DFT results

At the r2SCAN meta-GGA level, Ni₂Fe₂Zr₇Hf₅ (C2) shows an electronic DOS in a window of about ±0.4 eV centered on the Fermi energy of 0.972 states/eV per atom, a spin polarization near E_F of -9.68 % and a maximum local spin moment of 1.292 μB.

At the r²SCAN-L level, a tellurium substitutional on selenium (Te_Se) (5-fold site) in BiBaSe₃ (P1̄) (1 out of 18) (remark: doubtful: it includes the strain energy of another functional's geometry) shows a ΔE_sub of 0.49 eV.

According to HSE06 hybrid DFT, a two-dimensional (2D) nanosheet of MgGe₂I₆ (C2/m) (1-layer) has an E_vac − E_CBM of 3.23 eV.

At the HISS level, the ordered Hg₀.₅Zn₀.₅S(010) surface (Pna2₁) (7.9-Å-thick slab) shows a computed minimum vertical band gap of 3.035 eV.

At the DFT (PBEsol) level, Se substituting for S (4-fold site) in Rh3S8 (R-3) (1 in 24) shows an electronic DOS in a window of about ±0.4 eV centered on the Fermi energy of 0.346 states/eV per atom.

At the HSE06 hybrid DFT level, a neutral niobium-site vacancy (V_Nb) in Mn₃Nb₆O₁₁ (P3̄m1) (calculated in a cell of 40 atoms) (remark: not the ground state) shows a computed largest eigenvalue gap in the neighborhood of the Fermi level of 0.492 eV, a computed HOMO-LUMO gap of 0.492 eV, a net spin magnetic moment per cell of 29 μB and a maximum local spin moment of 4.409 μB.

At the r²SCAN+D3(BJ) level, SnVSSe₃ (Pm) shows a mean atomic volume of 22.9 A^3/atom.

According to r2SCAN meta-GGA, the neutral nitrogen self-interstitial (Nᵢ) in W₃TiN₄ (Imm2) (32-site supercell, all Δμ = 0 relative to the elemental phases) has a defect formation energy of 3.90 eV.

According to DFT (PBEsol), Pd3PtO2Cl4 (C2/m) has a formation energy from the elements of -0.45 eV/atom.

According to DFT (PBEsol), a two-dimensional (2D) nanosheet of ZnLiCl₃ has an E_vac − E_CBM of 3.11 eV.

According to r2SCAN meta-GGA, the Al₄InP₃Sb₂(112̄0) surface (R3m) (4.1-Å-thick slab) has a computed minimum vertical band gap of 2.198 eV.

At the vdW-DF-C09 level, a (110) surface slab of Pt₅Ta (approx. thickness: 14 Å, orientation: {311} (parent cubic basis), substitution: Pd for outermost Pt) shows an electronic DOS in a window of about ±0.2 eV centered on the Fermi energy of 0.608 states/eV per atom.

At the HSE06 hybrid DFT level, the CuGe₂As₃(010) surface (Cc) (17.8-Å-thick slab) shows a surface energy per unit area of 0.68 J/m^2.

According to HSE06 hybrid DFT, the ScMgS₂(112̄0) surface (R3̄m) (3.6-Å-thick slab) (remark: doubtful: it includes the strain energy of another functional's geometry) has a surface energy per unit area of 0.87 J/m^2.

At the vdW-DF-cx level, Al₁₆Rh₇Ti₆ (Fm3̄m) shows an electronic DOS in a window of about ±0.4 eV centered on the Fermi energy of 0.575 states/eV per atom.

According to HISS, a neutral In vacancy (site 2 of 2) in In3Al2As5 (C2/m) (30-atom cell) has an electronic DOS in a window of about ±0.4 eV centered on the Fermi energy of 0.406 states/eV per atom.